Simulation summary

HISS predicts that Na_Zr in Hf2ZrIrAu2Al3 (Amm2) (1 in 4) has a density of states within about 0.4 eV of the Fermi energy of 0.374 states/eV per atom. DFT-r2SCAN gives Cs3RbBr4F4 (Amm2) a mean atomic volume of 30 Å³ per atom. DFT-PBEsol gives hafnium disulfide (HfS2) (Fd-3m) a mean atomic volume of 22 Å³ per atom. DFT-PBEsol gives the (101) surface of RhAl8 (I4/mmm) (10.7 Å film) a workfunction of 4.2 eV.